[PBEsol] Bi2S2Se in Immm: θD from elastic constants = 154.9 K
[r2SCAN] La2Pt3Zn4In in P-4m2, neutral Zn on the Pt site (8-fold site), 30-atom cell, from the pure elements: E_form = 1.01 eV
[r2SCAN+D3(BJ)] AgCuIn2Se4(1 0 0) surface in I-42m, 11.8 Å film: electron affinity χ = 5.21 eV
[HSE06] BaRhPdSb2, film, in (100) orientation,, about 9 Å thick (on the ordered crystal's own axes), with Co for the outermost Rh: average DOS within approximately ±0.2 eV of the Fermi level = 0.373 states/eV per atom, near-EF spin polarization = 8.33 %, maximum local spin moment = 1.879 μ_B
[HSE06] chalcopyrite copper aluminum diselenide in I-42d, Ni substituting for Cu, 25% Ni: computed largest spacing between adjacent energy levels near the Fermi level = 2.007 eV, computed HOMO-LUMO gap = 2.007 eV, total spin magnetic moment of the cell = 1 μ_B, maximum local spin moment = 0.947 μ_B [expt.: undoped CuAlSe2 (I-42d): band gap = 2.7 eV]
[PBEsol] Ta3NbC2N2 in P-6m2, neutral Ta-on-Nb antisite, 32-atom cell, from the pure elements: E_form = -0.09 eV
[PBEsol] Mn2FeCo, (11-20) film, about 7 Å thick, with Cr for the outermost Mn (remark: doubtful): average nearest-neighbour interatomic distance = 2.346 Å, out-of-plane distance between the outermost atoms = 6.245 Å, distance from a substituent to the closest unsubstituted atom of the slab = 2.251 Å
[PBEsol] Be2Sn2P3Sb in P1 (remark: doubtful: it relaxed to a cell whose proportions differ from the given one's by over 8%): mean atomic volume = 21.3 A^3/atom
[PBEsol] SrCu2Sn in R-3m, (11-20) surface, 6.7 Å film: average DOS within approximately ±0.2 eV of the Fermi level = 0.542 states/eV per atom
[SG4] Sc2Cu2Zn in P4/mbm, Ag substituting for Zn, 1 in 6 (remark: doubtful: it includes the strain energy of another functional's geometry): substitution energy = 0.06 eV
[PBEsol] VTaO4(0 1 0) surface in P2_1/c, 7.0 Å film: average DOS within approximately ±0.2 eV of the Fermi level = 0.551 states/eV per atom, near-EF spin polarization = 90.37 %, maximum local spin moment = 1.682 μ_B
[r2SCAN+SOC] SrAuZn2Sn(1 0 0) surface in I4mm, 4.4 Å film: vacuum work function = 3.25 eV
[r2SCAN+rVV10] Fr3FeF6 in Fm-3m: magnetic moment per atom = 0.50 μB per atom
[TM] Ca2NiAgC in P4/mmm: heat of formation = -0.07 eV atom⁻¹
[HSE06] MgMoPt6 in P4/mmm: average DOS within approximately ±0.4 eV of the Fermi level = 0.482 states/eV per atom
[PBEsol+SOC] wurtzite-derived zinc titanium nitride, vanadium substituting for Ti, 1 in 8: total spin magnetic moment of the cell = 0.999 μ_B, maximum local spin moment = 0.758 μ_B, maximum absolute local orbital moment = 0.022 μ_B
[OFR2] BaIrSnGe in P4/nmm: computed energy band gap = 0.00 eV
[HLE17] MgAl2Se4 in R-3m, two-dimensional crystal, 2 layers: computed lowest direct band-gap energy E_dir = 1.893 eV
[r2SCAN+D3(BJ)] antimony trisulfide in P2_1/m: lattice constant a = 7.887 Å, lattice parameter b = 3.825 Å, unit cell dimension c = 8.345 Å, ρ_calc = 4.491 g cm⁻³, average nearest-neighbour interatomic distance = 2.532 Å, β (conventional cell) = 93.78 degrees [expt.: Sb2S3 (stibnite, Pnma): density = 4.56 g/cm³]
[HSE06] Ca2Ta25C27 in Immm, close pair (remark: doubtful: it includes the strain energy of another functional's geometry): pair interaction energy (negative = attractive) = 0.138 eV
[r2SCAN] CuMn2InSe4 in I-42m, neutral Mn-on-Se antisite, 32-atom cell, from the pure elements (remark: doubtful: it includes the strain energy of another functional's geometry): E_form = 3.52 eV
[MACE-MPA-0 (machine-learned potential)] Zr5Fe4Co in P4/mmm, (110) surface, 8.8 Å film: surface energy per unit area = 1.77 J/m^2
[SOGGA] RhCo3Pt2 in P-3m1: magnetic moment per atom = 1.14 μB per atom
[PET-OMat-S (machine-learned potential)] TaFeAs in P-62m: mean atomic volume = 14.1 A^3/atom